At the HSE06 on r2SCAN geometries level, an O atom (bonded to 1 In and 2 Ga at 1.85 to 2.09 Å) in amorphous indium gallium oxide with an atomic In:Ga ratio of 1:2 (quenched sample no. 2, free of defects) (remark: such values missed their lab check; a learned potential made the glass) shows a quadrupole coupling C_Q of ¹⁷O of 6.06 MHz.
According to ωB97M-V without VV10//ωB97X-D3(BJ), gaseous SiH3(Me-amd) (name: (N,N'-dimethylacetamidinato)silane) (remark: not checked against measurements) has a mean static electronic polarizability of 14.2 Å³.
At the DFT-r2SCAN level, a Ga dangling bond (backed by three N) with added F near the interface of SiO2 on the polar faces of GaN (distance from interface 1 0.7 Å, within GaN, (0001) Ga-face in contact with SiO$_2$) (remark: one site in one model; the site was built around H, so may be tight; a lower structure may be missing; not checked against measurements) shows a binding energy (positive if bound) relative to a free F atom (charge 0 before and after) of 5.40 eV, a binding energy (positive if bound) relative to a free F atom (Fermi level at the VBM of GaN) of 3.09 eV, a binding energy (positive if bound) relative to a free F atom (Fermi level at mid-gap of GaN) of 4.27 eV and a binding energy (positive if bound) relative to a free F atom (Fermi level at the CBM of GaN) of 5.40 eV.
At the DFT-r2SCAN level, the 14 Ga atoms in amorphous oxide with a metal composition of In:Ga:Zn = 3:1:1 (quenched sample no. 1, free of defects) (remark: not checked against measurements; a learned potential made the glass) shows a standard deviation over atoms of the initial-state Ga 1s shift of 0.23 eV, a lowest initial-state Ga 1s binding-energy shift (relative to their mean) of -0.37 eV and a highest initial-state Ga 1s binding-energy shift (relative to their mean) of 0.47 eV.
At the harmonic transition-state theory on RPBE//rev-vdW-DF2 level, the reaction Ru(tmm)(CO)3* → Ru(tmm)(CO)2* + CO* on Ru(0001) (tmm: trimethylenemethane) (remark: the saddle is mainly another motion than the bond's breaking) shows a log10 of the forward rate constant in s⁻¹ (200 °C) of 8.7, a log10 of the forward rate constant in s⁻¹ (300 °C) of 9.3, a log10 of the forward rate constant in s⁻¹ (400 °C) of 9.8, a log10 of the backward rate constant in s⁻¹ (300 °C, per site at unit coverages) of 0.4 and a log10 of the reaction probability per collision from the gas (300 °C) of -0.1.
At the PBE0-D3(BJ)/SMD//B3LYP-D4 with no outer waters level, the uptake of one C$_4$H$_6$O$_6$ molecule by [B(OH)$_3$](aq) to produce [B(C$_4$H$_4$O$_6$)(OH)](aq) with loss of 2 H$_2$O (ligand, in any protonation state: L-tartrate) (remark: not checked against measurements, and ωB97M-V/SMD's mean absolute error on binding constants is 8.1 log units) shows a log10 of the equilibrium constant at 25 °C of -3.1.
According to optB88-vdW//rev-vdW-DF2, surface dissociation of OH* to H* + O* on Ir(111) precovered by oxygen (5.8 atoms nm⁻²) (cell cross-section 1.03 nm^2) (remark: the same calculation in rev-vdW-DF2 missed its lab check on clean surfaces' barriers; the barrier may be too high, as the path starts above the reactants' lowest state) has an activation barrier from the adsorbed reactant of 1.48 eV, a reverse activation barrier from the separately adsorbed products of 1.26 eV and an energy of the transition state less that on the clean surface, both relative to the gas of 0.48 eV.
According to HSE06 on r2SCAN geometries, an O atom (bonded to 4 Zn; 2.95 Å from the defect) at an O vacancy holding one H (charge +1; as H on metal; the missing O was bonded to 1 Ga and 3 Zn; nearest metals Ga at 1.7 Å, Zn at 1.9 Å, Zn at 2.5 Å, Zn at 2.6 Å and Zn at 3.2 Å) in amorphous In-Ga-Zn oxide (In:Ga:Zn = 1:1:4) (remark: such values missed their lab check; a learned potential made the glass; includes a lasting rearrangement of the glass) has a quadrupole coupling C_Q of ¹⁷O of -2.36 MHz.
At the rev-vdW-DF2 level, O$_3$* dissociation to O$_2$* + O* on O/Rh(111) with an initial coverage of 9.9 O atoms/nm² (cell cross-section 1.01 nm^2) (remark: this method missed its lab check on clean surfaces' barriers; the layer rearranges into a higher form than its reference, and a lower one may exist; it may split as it lands; the saddle has no imaginary mode on a rigid slab; the search may have missed a lower arrangement of the layer) shows an activation barrier from the adsorbed reactant of 0.18 eV.
According to ωB97M-V//ωB97X-D3(BJ), the unimolecular decomposition of InBr⁻ to In and Br⁻ in vacuum (remark: not checked against measurements) has a dissociation energy at 0 K of 1.08 eV.
According to HSE06 on r2SCAN geometries, an O atom (bonded to 2 Ga and 1 Zn at 1.84 to 1.93 Å) in amorphous gallium zinc oxide with an atomic Ga:Zn ratio of 5:1 (quenched sample no. 1, free of defects) (remark: such values missed their lab check; a learned potential made the glass) has a quadrupole coupling C_Q of ¹⁷O of 5.43 MHz.
According to r2SCAN+rVV10, AlMe2Cl adsorbed on fluorinated wurtzite ZnO(10-10), with 11.9 F per nm² (molecularly adsorbed at 0.75 per nm²) (remark: the surface is metastable, as it has a lower form; at best metastable, as a reacted form is lower in r2SCAN+rVV10; a bond of the surface opens) has a deformation energy of the surface of 1.63 eV, a deformation energy of the adsorbate of 0.99 eV, an interaction energy of the deformed adsorbate and surface of -4.67 eV and a nonlocal dispersion term of the adsorption energy of -0.40 eV.